Simulation summary

r2SCAN ΔSCF on r2SCAN+rVV10 geometries predicts that a Cl atom (bonded to Mo, and to Ta of the surface; Cl-Mo 2.56 Å, Cl-surface Ta 2.46 Å; one of 2 alike) of intact adsorbed MoOCl4 on uncovered, distorted (100) face of TaN in its cubic phase (θ = 0.65 nm⁻²) (remark: not checked against measurements; the thin slab distorts; the surface is metastable, as it has a lower form; partly dissociated, with a bond stretched by over 18%; the slab is probably too thin, so it may be 0.4 eV off; at best metastable, as a reacted form is lower) has a core-level Cl 2p3/2 binding-energy shift (relative to Cl bonded to Mo in gaseous MoOCl4, after adding the adsorbate-free surface's work function) of -3.61 eV, an initial-state part of the Cl 2p3/2 shift (relative to Cl bonded to Mo in gaseous MoOCl4, after adding the adsorbate-free surface's work function) of -1.77 eV and a final-state (screening) part of the Cl 2p3/2 shift (relative to Cl bonded to Mo in gaseous MoOCl4, after adding the adsorbate-free surface's work function) of -1.84 eV. DFT (r2SCAN) gives In on P's site in zinc-blende InP in F-43m (in its lowest form at each charge) a lowest principal value of the elastic dipole (positive if it expands the crystal) (charge -1, Fermi level at the valence band top) of 5.6 eV, a middle principal value of the elastic dipole (positive if it expands the crystal) (charge -1, Fermi level at the valence band top) of 9.1 eV and a highest principal value of the elastic dipole (positive if it expands the crystal) (charge -1, Fermi level at the valence band top) of 9.1 eV. DD-RSH-CAM predicts that a Pt dopant on a Zn site in Zn₂SnO₄ in P4₁22 (4a site, CN = 6 (O), d_avg = 2.13 Å) (remark: this charge state isn't settled) has a distance from the Pt atom to its nearest neighbour, O (charge +2) of 1.99 Å, a displacement of the Pt atom from the lattice site (charge +2) of 0.12 Å, a distance from the Pt atom to its nearest neighbour, O (charge +1) of 2.02 Å, a displacement of the Pt atom from the lattice site (charge +1) of 0.11 Å, a distance from the Pt atom to its nearest neighbour, O (charge 0) of 2.03 Å and a displacement of the Pt atom from the lattice site (charge 0) of 0.12 Å. HSE06 ΔSCF predicts that an N atom (bonded to 1 Si at 1.71 Å and 3 Ga at 2.00 to 2.13 Å; bonded to the added Si; 1.5 Å into the GaN from the interface at the Ga face (0001) of GaN) at a Ga dangling bond (backed by three N) with Si in place of the Ga (charge +2; 1.4 Å into the GaN from the interface at the Ga face (0001) of GaN) in a stack of Al2SiO5 on GaN(0001) (remark: atoms' shifts narrowly missed their lab check; one small model of the interface) has a core-level N 1s binding-energy shift (relative to the same atom without the defect) of 1.96 eV.